LDA gives rhombohedral Bi2Se3 in R-3m a formation enthalpy of -0.37 eV/atom. Measurements on Bi2Se3 (R-3m) find a formation enthalpy of -140.2 kJ/mol. SevenNet-0 (machine-learned potential) gives Zr2TiPdSi4 in Pm (remark: doubtful: it relaxed to a cell whose proportions differ from the given one's by over 8%) a bulk modulus B0 of 128 GPa. r2SCAN predicts that V_F^0 (site 3 of 4) in ordered Mg0.75Cd0.25F2 in P2/m, monoclinic (24 atoms per supercell) (remark: doubtful) has a total magnetic moment per cell of 0.124 μB and a largest atomic spin magnetic moment of 0.020 μB. LDA gives the (001) K2NiF4-type K2MnF4 surface (13.1 Å thick film) a valence band maximum below the vacuum level of 2.37 eV. r2SCAN predicts that CsK3Cl2I2 in I4/mmm, tetragonal has a CBM effective mass of 0.39 mₑ. r2SCAN gives Ru4Pb4O13 in I-4m2, tetragonal a DOS within ~0.4 eV of EF of 0.524 states/eV per atom. HSE06 gives a sheet of Ga2SeS a calculated energy band gap of 3.02 eV. PBEsol gives Cs12O2Br5Cl3 in R32 (remark: doubtful) a directionally averaged hole effective mass (harmonic mean) of 5.936 mₑ. HSEsol predicts that the (11-20) Al3PAs2 surface in P3m1, trigonal (4.0 Å thick film) has a calculated energy band gap of 2.76 eV. rev-vdW-DF2 gives the (11-20) AlBN2 surface in R3m, rhombohedral (4.3 Å thick film) (remark: doubtful: it includes the strain energy of another functional's geometry) a surface energy σ of 1.91 J m-2. HSEsol gives the (100) surface of Ga2AlSb3 in Imm2 (6.6 Å film) an electron affinity (EA) of 4.47 eV. LDA predicts that a film, in (0001) orientation, of Al (ca. 12 Å thick) (remark: doubtful) has a DOS within ~0.2 eV of EF of 0.488 states/eV per atom.